Calculated properties

According to r2SCAN+rVV10, tetragonal ZnBeTe2 (P-4m2) has a density of 5.43 g/cm³, an energy above competing phases of 18 meV/atom and a cohesive energy of 3.12 eV/atom.

At the HSE06 level, tetragonal NaLi3Ca2Zr2F16 (P-4) shows a density of 3.51 g/cm³ and an energy above competing phases of 15 meV/atom.